Simulation summary

| Compound | Symmetry | System | Theory | Remark | Result |
|---|---|---|---|---|---|
| interstitial H near the interface of ZrO2/SiO2 on Si(001) | - | 2.4 Å into the amorphous ZrO2 from interface 2, the first interface of SiO2 with ZrO2, bonded to 1 O at charge +1, bonded to 2 Zr at charge -1 | HSE06 | one site in one model; the H stays a proton, with its electrons on the stack's own atoms; not converged with the cell's size; this method missed its lab check | Hubbard U of the defect level, U_eff, with q = 0 as the middle charge state -1.08 eV |
| (2×2)-O/Ir(111), 0.25 ML in fcc hollow sites | - | band of the skeletal bend at CH bonded to two C and Ir (the 2nd highest in wavenumber of 4 such; one mode per cell) at the reacting site after the step RuCp2 → Ru(C5H5)* + C5H5*, A_cell = 1.0 nm² | r2SCAN+rVV10 | not checked against measurements; the product may have lower forms | surface-normal component of the infrared intensity per cell 0.1 km/mol |
| Mo3Al | Pm-3n | vacancy-mediated Sn diffusion, substitutional on the Mo site, paired with a Mo vacancy, chemical potentials limited by the elemental phases or spontaneous vacancy formation, competing compounds neglected | PBEsol on r2SCAN geometries | the same calculation in r2SCAN missed its lab check; an upper bound; diffusion in real samples may be far faster | E_a for diffusion, equilibrium c_v, Mo-rich 5.81 eV; E_a for diffusion, equilibrium c_v, Al-rich 5.49 eV |
| SnSSe/SnSe2 heterobilayer (SnSSe on top, ordered S-Sn-Se from the bottom) under interlayer sliding from AbC AcB to AbC BaC stacking | - | site order bottom to top, uppercase = anion, coherently strained layers | LDA | not checked against measurements | lattice constant 3.732 Å; change in the electrostatic potential discontinuity, top-side minus bottom-side vacuum -108.3 mV; 2D switchable OOP polarization (half the absolute change in dipole moment per area) 0.479 pC/m; energy barrier to interlayer sliding away from AbC BaC stacking 33.23 meV per unit cell; sliding barrier per area out of AbC BaC stacking 2.755 meV/Å²; energy barrier to interlayer sliding away from AbC AcB stacking 23.95 meV per unit cell |
| 2×2 In adatom structure of clean InN(0001) | - | neutral Be atom on In's site, lateral cell area of 1.30 nm² | r2SCAN+rVV10 | this method missed its lab check; includes a rearrangement of the surface; the polar slab has an unscreened field; the reference's carrier lies at the surface, so it depends on that one's depth | layer-5-to-adatom-position segregation energy, negative if favored 0.95 eV |
| ZB GaAs | - | B replacing Ga neighboring Cu replacing Ga, charge 0, atom: As with 1 B at 2.13 Å, 1 Cu at 2.40 Å and 2 Ga at 2.48 to 2.52 Å, 2.1 Å from the defect | r2SCAN ΔSCF | such values missed their lab check; the ground state's spin is unsure; one k-point can split like atoms by about 0.3 eV | initial-state component of the arsenic 3d XPS chemical shift, referenced to the defect-free host 0.03 eV |
| periodic (111) heterostructure of alternating B1-phase MgO and BeO layers | - | 4/2 cation-plane stacking, zero stress, P21/m symmetry | r2SCAN+rVV10 | not checked against measurements | CN_eff(Be) 3.6; largest deviation of Be from its ideal lattice site 1.30 Å; largest deviation of O from its ideal lattice site 1.22 Å |
| pristine copper (100) substrate | - | Si atom (in H8NSi3; bonded to 3 H and N) of reacted trisilylamine (split into H8NSi3 (on Cu) and H (on Cu)), adsorption density 0.99 nm⁻² | r2SCAN ΔSCF on r2SCAN+rVV10 geometries | not checked against measurements; other products may be lower | vacuum-referenced Si 2p3/2 BE shift (adsorbate-free substrate's work function added) from the gas-phase SiH3(NSi2H6) value for Si with bonds to 3 H and N -1.45 eV; initial-state part of the Si 2p3/2 shift (relative to Si bonded to 3 H and N in gaseous SiH3(NSi2H6), after adding the adsorbate-free surface's work function) 1.16 eV; final-state (screening) part of the Si 2p3/2 shift (relative to Si bonded to 3 H and N in gaseous SiH3(NSi2H6), after adding the adsorbate-free surface's work function) -2.61 eV |
| amorphous In-Ga-Zn oxide (In:Ga:Zn = 2:1:3) | - | O atom (bonded to 2 In, 1 Ga and 1 Zn at 1.98 to 2.30 Å), defect-free, quenched sample 3 | LAK on r2SCAN geometries | such values missed their lab check; a learned potential made the glass | C_Q(¹⁷O) -2.43 MHz |
| substitutional W at a top-layer Si site of the Si/Ti-terminated Ti5Si3(0001) surface | - | - | BEEF-vdW on rescaled rev-vdW-DF2 geometries | the same calculation in rev-vdW-DF2 missed its lab check on pure metals; reference state: run without spin, though it may be magnetic | segregation energy ΔE_seg referenced to a like site 5.1 Å beneath the surface (negative values favour this site) -0.15 eV |
| interstitial hydrogen in amorphous indium silicon zinc oxide (In:Si:Zn = 3:1:2) | - | defect charge -1, hydroxyl bridging Zn and In via its O, with bonds of 2.05 and 2.10 Å respectively, H to next O 1.85 Å | r²SCAN | a learned potential made the glass; this method's wavenumbers just missed their lab check | harmonic wavenumber of the O–H stretching mode 3441 1/cm; bond length d(O-H) 0.979 Å; Bader charge of the hydrogen atom 0.60 e |
| formation of AlI2* and I* from AlI3* on the Al/Sc-terminated Al3Sc(111) slab with N(CH3)2 preadsorbed at a surface density of 4.3 nm⁻² | - | lateral cell area: 1.16 nm² | harmonic transition-state theory on optB88-vdW//rev-vdW-DF2 | the same calculation in rev-vdW-DF2 missed its lab check on clean surfaces' barriers; the layer rearranges into a higher form than its reference, and a lower one may exist; any barrier to entering the layer is left out; may be too fast, as any rise to the separated fragments isn't counted | log10 of the reactive uptake coefficient at 300 °C, excluding site blocking by the layer -2.0 |
| the gas-phase protolysis TaHBr4 + H2 → TaH2Br3 + HBr | - | - | transition-state theory with Eckart tunneling on ωB97M-V//ωB97X-D3(BJ) | this method missed its lab check on rates | common logarithm of the high-pressure limiting rate coefficient in cm³ molecule⁻¹ s⁻¹ at 100 °C -29.4; common logarithm of the high-pressure limiting rate coefficient in cm³ molecule⁻¹ s⁻¹ at 200 °C -25.6; common logarithm of the high-pressure limiting rate coefficient in cm³ molecule⁻¹ s⁻¹ at 300 °C -23.1; common logarithm of the high-pressure limiting rate coefficient in cm³ molecule⁻¹ s⁻¹ at 400 °C -21.4 |
| 4H-SiC | - | C antisite on the Si site neighboring Mg replacing Si, 4H polytype, charge 0, spin 1, on the hexagonal site of Si and the quasi-cubic site of Si, about C1 symmetry, nucleus: C with 3 C at 1.42 to 1.56 Å, part of the defect, 2.72 Å from the atom with the most spin | DD-PBE0 on HSE06 geometries | the ground state is unsure | isotropic ¹³C hyperfine coupling constant 3.44 MHz; anisotropic ¹³C HFC A_aniso (A∥ = A_iso + 2A_aniso) -1.12 MHz; local spin population from Voronoi analysis -0.014 electrons |
| aqueous cleavage of the Al-O bond of Al(OH)2(H2O)-OSi(OH)3 (a cluster model of a silicate of Al) by water (helped by NH3) | - | hydrolysis in 1 M etchant with 3 extra explicit solvent waters | r2SCAN-D4/SMD//B3LYP-D4 | this method missed its lab check; includes the metal's uptake of water; the metal may hold too few waters; forms with a further bridge, which can be much lower, were left out | TS Gibbs energy relative to the separated reactants at 25 °C (Al-O breaks, H transfers) 15.5 kJ mol⁻¹ |
| amorphous ternary oxide containing indium and zinc in a mole ratio of 2 to 1 | - | O atom (bonded to 1 In and 3 Zn; to 1 In and 2 Zn without the defect; 3.22 Å from the defect) at interstitial H (charge -1; as H on metal; nearest metals Zn at 1.6 Å, Zn at 1.8 Å, Zn at 2.9 Å, In at 2.9 Å and In at 3.1 Å) | r²SCAN | not checked against measurements; a learned potential made the glass; usually not the lowest form at this charge; without the cell's charged background, about 0.2 eV higher per unit of positive charge; with the core hole its sign may differ | O 1s binding energy shift in the initial-state approximation, relative to the O mean in the pristine film 0.22 eV; O 1s BE shift (initial state only, same atom, defective minus pristine) 0.17 eV |
| rearranged bare monoclinic ZrO2(001) after replacement of 5.6 O/nm² with 2 Br each | - | A = 1.07 nm² per surface cell | r2SCAN+rVV10 | a rebuilt layer, which a real surface needn't reach | total number of ruptured back bonds in the cell 5 |
| amorphous HfO2 surface with OH at an areal density of 6.7 nm⁻² | - | Cl atom (bonded to Ge, and to Hf of the surface) of intact adsorbed GeCl4, adsorption density 0.84 nm⁻² | PBEsol ΔSCF on r2SCAN+rVV10 geometries | its lab check passed, but had no case like this; one small patch, and a learned potential made the glass; at best metastable, as a reacted form is lower | Cl 2p3/2 binding energy (referenced to the vacuum level of the adsorbate-free surface, calibrated to one measured line) 203.09 eV |
| the aqueous cleavage of the Ti-O bond of Ti(OH)3-OTi(OH)3 (a cluster model of TiO2) by HF | - | no further explicit waters, etchant at 1 mol/L, a path on which the metal first binds the new group | r2SCAN-D4/SMD//B3LYP-D4 | this method missed its lab check; includes the metal's uptake of water; the metal may hold too few waters; forms with a further bridge, which can be much lower, were left out | reactant-complex free energy at 25 °C, referenced to the free reactants -14.1 kJ mol⁻¹; relative Gibbs energy of TS1 (Ti-F bond forming and H transfer, 25 °C, separated reactants taken as zero) -10.7 kJ mol⁻¹; free-energy difference at 25 °C (first intermediate, with the bond intact and a non-water entering group attached to the metal, minus separated reactants) -51.5 kJ mol⁻¹; free energy at 25 °C of the second activated complex (2 hydrogen transfers) relative to the sum of the individual reactant free energies 12.4 kJ mol⁻¹; free energy of intermediate 2, with the bond unbroken and a new non-aqua ligand on the metal centre, relative to the isolated reactants at 25 °C -18.0 kJ mol⁻¹; G_rel of the 3rd TS (Ti-O bond-breaking step, T = 25 °C, zero at isolated reactants) -8.5 kJ mol⁻¹ |
| Ga vacancy with 3 added H near the amorphous Al2O3/amorphous InGaZnO4 interface | - | within non-crystalline InGaZnO4, 2.2 Å from interface no. 1 | HSE06 | one site in one model; includes a wider rearrangement of the stack; this method missed its lab check | thermodynamic charge-state transition energy (+3/+2) measured from the valence band top of amorphous InGaZnO4 1.00 eV |
| SnO2(110) (rutile, initially clean) following 1:2 O-to-Br exchange of 1.6 O/nm² | - | A = 1.29 nm² per surface cell | HSE06//r2SCAN+rVV10 | sensitive to the slab's thickness | modification-induced vacuum level shift, measured against the potential deep inside the slab 0.09 eV |
| Ru | P63/mmc | ordered alloy with Li on 1 of 16 Ru sites, neutral Ru15Li cell of symmetry P-6m2, in tension along [0001], other stresses relaxed | GGA-PBEsol | not checked against measurements; earlier instabilities weren't tested; the pure host has one before its peak | tensile σ_ideal (first true-stress peak) 33.8 GPa; engineering strain at the peak of the tensile stress–strain curve 15 %; relative change in ideal tensile strength (ITS) compared with the undoped material -29.0 % |
| β-Si3N4 | P63/m | Ti replacing Si neighboring a H interstitial defect, charge-state-specific ground-state geometry | DD-r2SCAN | not checked against measurements | ε(0/-1) − E_v 3.67 eV; pressure coefficient of the (0/-1) charge transition level with respect to the valence band edge -5 meV/GPa; linear pressure coefficient of E_CBM − ε(0/-1) 19 meV/GPa |
| Ga2O3 (amorphous) | - | O atom (neighbours Ga at 1.87 Å (which has 4 O), Ga at 1.93 Å (6 O), Ga at 1.94 Å (3 O); 2.72 Å from the defect) at an O vacancy with one H 3.0 Å away (charge -1; as H on metal; the missing O was bonded to 3 Ga; the metals nearest to the vacant site are Ga at 1.5 Å, Ga at 1.8 Å, Ga at 2.3 Å, Ga at 3.2 Å and Ga at 3.5 Å) | r2SCAN ΔSCF | not checked against measurements; a learned potential made the glass; metals trap two of the electrons; without the cell's charged background, about 0.2 eV higher per unit of positive charge | O 1s XPS binding energy shift vs. the mean over O atoms in the defect-free film -0.15 eV |
| an O vacancy with 2 N in place of 2 O beside it near the interface of amorphous Al2O3 on amorphous InGa3Zn2O8 | - | 0.3 Å into the amorphous InGa3Zn2O8 from interface 1 | TASK | one site in one model; a metastable level in HSE06; involves a charge at which two N have bonded as N2 or its anion; the defect moves or rebonds away from this site; includes a wider rearrangement of the stack; an unsure charge correction; the same calculation in HSE06 missed its lab check | thermodynamic charge-state transition energy (+6/+5) measured from the valence band top of amorphous InGa3Zn2O8 1.40 eV |
| TiN | Fm-3m | dissolved Rh, rich limits set by the pure elements or spontaneous vacancies, ignoring other compounds | optB86b-vdW on r2SCAN geometries | not checked against measurements | equilibrium interstitial diffusion activation energy Q in the Ti-rich limit, measured from its lowest-energy site 5.93 eV; equilibrium interstitial diffusion activation energy Q in the N-rich limit, measured from its lowest-energy site 7.36 eV |
| interstitial O in amorphous In-Ga oxide (In:Ga = 1:1) | - | at a site where it rests at charge 0 as a peroxide ion, with O bonded to Ga at 1.89 Å, In at 2.21 Å, and O bonded to In at 2.15 Å, Ga at 2.27 Å, In at 2.37 Å | HSE06 | a learned potential made the glass; not checked against measurements, and a related check on crystals missed; a single hole may be bound too weakly; one site in one model | E_c − ε(0/-1) 1.15 eV; E_c − ε(-1/-2) 1.26 eV; ε(0/-1) − E_v 1.42 eV; ε(-1/-2) − E_v 1.31 eV |
| amorphous ternary oxide containing gallium and zinc in a mole ratio of 1 to 5 | - | Zn atom (bonded to 4 O; 2.59 Å from the defect) at an O vacancy with one H 2.1 Å away (charge -1; as H on metal; the missing O was bonded to 1 Ga and 2 Zn; the metals nearest to the vacant site are Ga at 1.4 Å, Zn at 1.7 Å, Zn at 1.7 Å, Zn at 2.9 Å and Ga at 3.2 Å) | r²SCAN | not checked against measurements; a learned potential made the glass; metals trap two of the electrons, and in HSE06 such forms are almost never as stable as charge +1; without the cell's charged background, about 0.2 eV higher per unit of positive charge; with the core hole its sign may differ | Zn 1s binding energy shift in the initial-state approximation, relative to the Zn mean in the pristine film -0.08 eV; Zn 1s BE shift (initial state only, same atom, defective minus pristine) -0.16 eV |
| amorphous In-Ga-Zn-O (In:Ga:Zn = 10:1:1) | - | O atom (bonded to 4 In; 2.46 Å from the defect) at an O vacancy holding one H (charge +1; as H on metal; the missing O was bonded to 3 In and 1 Zn; nearest metals In at 2.2 Å, In at 2.3 Å, Zn at 2.7 Å, In at 2.7 Å and Zn at 3.6 Å) | r²SCAN | not checked against measurements; a learned potential made the glass; without the cell's charged background, about 0.2 eV higher per unit of positive charge; with the core hole its sign may differ | O 1s binding energy shift in the initial-state approximation, relative to the O mean in the pristine film 0.68 eV; O 1s BE shift (initial state only, same atom, defective minus pristine) 0.04 eV |
| adsorbed phosphorus atoms on the Al/Cu-terminated η2-CuAl(001) surface, indexed with b < c < a | - | lateral cell area: 1.23 nm² | rev-vdW-DF2 | - | Φ at 4.9 adsorbates per nm² 5.09 eV; q_Bader per adsorbate (average, 4.9 nm⁻²) -1.39 e |
| an interstitial O2 molecule in amorphous Ga-Zn oxide (Ga:Zn = 1:2) | - | at a site beside a void where it rests at charge 0 as a triplet O2 molecule, with O bonded to Zn at 2.46 Å, and O bonded to Zn at 2.36 Å, Fermi level at the conduction band minimum, against O2 gas | DD-PBE0 | a learned potential made the glass; not checked against measurements, and a related check on crystals missed; without dispersion; one site in one model | formation energy of the defect in the 0 charge state 0.81 eV; formation energy of the defect in the -1 charge state -0.91 eV; formation energy of the defect in the -2 charge state -2.08 eV |
| a free-standing (010) film of 6 cation layers cut from polar orthorhombic (Pca21) HfO2 | - | polar axis c, 2×1 cell, bare, doped with 2 Y for Hf and 1 O vacancy per 53 Å² cell, dopants in the second cation layer at the face with the higher vacuum level before doping | r2SCAN+rVV10 | not checked against measurements | mean effective coordination number (ECoN) of Y 6.5; average bond length d_avg at the Y site 2.327 Å; average Bader charge on the yttrium atoms 2.28 e; Y–Y NN distance 4.79 Å; shortest Y–vacancy distance d(Y–V_O) 2.15 Å; mean change of the bond vectors well away from the dopants 0.08 Å |